DFT results

compound & space group & system & theory & remark & smallest-magnitude principal value of the ³³S hyperfine tensor [MHz] & sulfur-33 hyperfine interaction principal value of second-largest magnitude [MHz] & ³³S principal hyperfine coupling constant of largest magnitude [MHz] \\
\hline
wurtzite GaN & P63mc & S on N's site next to a vacancy of N, charge +1, spin 1/2, about C1 symmetry, nucleus: S with 4 Ga at 2.26 to 2.34 Å, part of the defect, 3.61 Å from the atom with the most spin & HSE & the isotropic part lacks core polarization & -0.69 & -0.80 & -1.65 \\